r2SCAN gives TaZr3N2 [Cmcm, #63] a total magnetic moment per atom of 0.00 μB per atom.

r2SCAN gives Ta2Zr3Hf3O6N2S8 [P1, #1] a total magnetic moment per atom of 0.00 μB per atom.

r2SCAN+U predicts that Ti17AlO36 [I-4m2, #119] (remark: the magnetic order is undecided) has a total magnetic moment per atom of 0.02 μB per atom.

r2SCAN+rVV10 predicts that Pd2Te3S [P63mc, #186] has a total magnetic moment per atom of 0.00 μB per atom.